First-principles data

When La2YBi3Te2 (I4/mmm) (wavelength: 633, thickness: 10) is calculated with DFT-r2SCAN, the chroma √(a*² + b*²) is 11, the total solar absorptance of a smooth, flat surface is 52 %, the daylight transmission through a film of thickness 10 nm is 32 % and the bandwidth of hyperbolic dispersion is 1.02 eV.
When Mg2In (I4_1/amd) (wavelength: 300, thickness: 10) is calculated with DFT-PBEsol, the chroma √(a*² + b*²) is 1, the total solar absorptance of a smooth, flat surface is 13 %, the light transmittance τv of a layer of thickness 10 nm under daylight illumination is 18 %, the bandwidth of hyperbolic dispersion is 0.00 eV and the 300 nm reflectivity contrast between light polarizations is 2 points.
When Sr2Pt2SiP (P-6m2) (wavelength: 633, thickness: 10) is calculated with DFT-r2SCAN, the chroma √(a*² + b*²) is 4, the total solar absorptance of a smooth, flat surface is 43 %, the daylight transmission through a film of thickness 10 nm is 53 % and the bandwidth of hyperbolic dispersion is 1.27 eV.
When 4Hb-tantalum diselenide (wavelength: 633, thickness: 200) is calculated with DFT-r2SCAN, the chroma √(a*² + b*²) is 8, the total solar absorptance of a smooth, flat surface is 66 %, the light transmittance τv of a layer of thickness 200 nm under daylight illumination is 1 %, the bandwidth of hyperbolic dispersion is 0.28 eV and the 633 nm reflectivity contrast between light polarizations is 3 points.
We ran DFT-PBEsol on Mg2AuSn2 (P-4m2) (wavelength: 633, thickness: 10) and found that its chroma √(a*² + b*²) is 6, its total solar absorptance of a smooth, flat surface is 31 %, its light transmittance τv of a layer of thickness 10 nm under daylight illumination is 27 %, its bandwidth of hyperbolic dispersion is 0.00 eV and its 633 nm reflectivity contrast between light polarizations is 14 points.
When BaSn3Sb4 (Pm-3m) (wavelength: 800, thickness: 10) is calculated with DFT-PBEsol, the chroma √(a*² + b*²) is 3, the total solar absorptance of a smooth, flat surface is 18 %, the light transmittance τv of a layer of thickness 10 nm under daylight illumination is 25 %, the bandwidth of hyperbolic dispersion is 0.00 eV and the 800 nm reflectivity contrast between light polarizations is 0 points.
We ran DFT-PBE on BaYSi4 (P6/mmm) (wavelength: 633, thickness: 10) and found that its chroma √(a*² + b*²) is 5, its total solar absorptance of a smooth, flat surface is 35 %, its light transmittance τv of a layer of thickness 10 nm under daylight illumination is 30 %, its bandwidth of hyperbolic dispersion is 0.01 eV and its 633 nm reflectivity contrast between light polarizations is 28 points.
We ran DFT-PBEsol on MgCuAl (Imma) (wavelength: 250, thickness: 10) and found that its chroma √(a*² + b*²) is 1, its total solar absorptance of a smooth, flat surface is 25 %, its daylight transmission through a film of thickness 10 nm is 14 % and its bandwidth of hyperbolic dispersion is 0.00 eV.